HISS gives interstitial O near the orthorhombic Hf0.5Zr0.5O2(100)/amorphous SiO2 interface (4.4 Å deep in the amorphous SiO2 measured from interface #1, number of Si bonds 2 for charge 0 e and 2 for charge -2 e) (remark: one site in one model; the defect moves or rebonds away from this site; the same calculation in HSE06 missed its lab check) a CTL (0/-1) relative to the o-Hf0.5Zr0.5O2 VBM of 3.58 eV.
hybrid DFT (HSE06) gives a NH-decorated O vacancy near the interface of orthorhombic Hf0.5Zr0.5O2(100) on an amorphous Al2O3 layer (0.0 Å from interface 1 on the amorphous Al2O3 side) (remark: one site in one model; a metastable level; the passivant doesn't stay bonded at the defect; this method missed its lab check) a CTL (+2/+1) relative to the o-Hf0.5Zr0.5O2 VBM of 2.05 eV and a CTL (+1/0) relative to the o-Hf0.5Zr0.5O2 VBM of 1.89 eV.